Simulation summary

a-Al17Cu10Fe15W58 was studied in r²SCAN (remark: a learned potential made the glass), where its mass density (ρ) equals 14.04 g/cc, its CN_avg equals 12.6, its mean bond length ⟨d⟩ equals 2.772 Å and its energy of formation equals 0.276 eV atom⁻¹. Within r²SCAN+rVV10, non-crystalline Si0.52K0.3P0.1B0.08O1.56 (remark: a learned potential made the glass) is found to have a mass density (ρ) of 2.286 g/cc, a modulus of elasticity of 33.8 GPa, a mean cationic coordination number ⟨CN⟩ of 4.86, a mean bond length ⟨d⟩ of 2.161 Å and an energy of formation of -2.72 eV atom⁻¹. Within r²SCAN with HSE06's shift, amorphous Sb6Te67Se27 (remark: a learned potential made the glass) is found to have a n at 1550 nm of 4.654. Within r²SCAN with HSE06's shift, non-crystalline Zn0.53Ge0.3W0.17O1.64 (remark: a learned potential made the glass) is found to have a calculated optical gap E_opt from Tauc extrapolation of 3.91 eV and a n at 633 nm of 1.907. non-crystalline B40Mo44N10W6 was studied in r²SCAN (remark: a learned potential made the glass), where its mass density (ρ) equals 8.864 g/cc, its mean bond length ⟨d⟩ equals 2.469 Å and its energy of formation equals -0.118 eV atom⁻¹. amorphous Zr50Bi25W25 oxide was studied in r²SCAN with HSE06's shift (remark: a learned potential made the glass), where its calculated optical gap E_opt from Tauc extrapolation equals 3.82 eV and its n at 633 nm equals 2.146. non-crystalline Al0.91Hf0.09O1.545 was studied in r²SCAN with HSE06's shift (remark: a learned potential made the glass), where its calculated optical gap E_opt from Tauc extrapolation equals 6.01 eV and its n at 633 nm equals 1.724. non-crystalline B–N–H (30 at.% B, 25 at.% N and 45 at.% H, 1.892 g/cc) was studied in r²SCAN (remark: a learned potential made the glass), where its zero-frequency dielectric constant equals 5.75. non-crystalline Si0.38Y0.37Al0.25O1.69 was studied in r²SCAN+rVV10 (remark: a learned potential made the glass), where its mass density (ρ) equals 3.716 g/cc, its modulus of elasticity equals 109 GPa, its mean cationic coordination number ⟨CN⟩ equals 5.03, its mean bond length ⟨d⟩ equals 1.999 Å and its energy of formation equals -3.38 eV atom⁻¹. Within r²SCAN+rVV10, amorphous Hf69Zr14Ta12La5 oxide (remark: a learned potential made the glass) is found to have a mass density (ρ) of 8.560 g/cc, a modulus of elasticity of 125 GPa, a mean cationic coordination number ⟨CN⟩ of 6.44, a mean bond length ⟨d⟩ of 2.119 Å and an energy of formation of -3.63 eV atom⁻¹. non-crystalline Ta0.5La0.45Hf0.05O2.025 was studied in r²SCAN (remark: a learned potential made the glass), where its zero-frequency dielectric constant equals 21.0. non-crystalline LaZrOxNy (La:Zr = 92:8, O:N = 90:10) was studied in r²SCAN (remark: a learned potential made the glass), where its zero-frequency dielectric constant equals 29.4.